First-principles data

1. monoclinic HfO2 [P21/c], interstitial Ni, charge 0, atom: Ni with 4 O at 1.87 to 2.31 Å and 5 Hf at 2.59 to 2.75 Å, part of the defect: r²SCAN ΔSCF (remark: such values missed their lab check, which had only other elements) initial-state part of the Ni 2p shift (relative to interstitial Ni at charge +2) -3.44 eV